| Formula | Case | Theory | Remark | CB velocity ratio (doped/undoped, corrected for zone folding, at the EF expected for 1 e⁻ per dopant) | Conduction-band unfolding weight at the nominal Fermi energy for one electron per impurity [%] | Relative P weight in conduction-band states at the one-electron-per-dopant filling level [%] | Percentage contribution of the replaced atom to the undoped conduction band, at the level it would fill to if each dopant gave one electron [%] |
|---|---|---|---|---|---|---|---|
| InAs (F-43m) with a substitutional phosphorus concentration of 1.1×10²¹ cm⁻³ (6.25% of the arsenic sublattice) | periodic array of neutral dopants, at the undoped r2SCAN+rVV10 lattice, no spin-orbit coupling | HSE06 on r²SCAN geometries | not checked against measurements | 1 | 100 | 3.3 | 3.0 |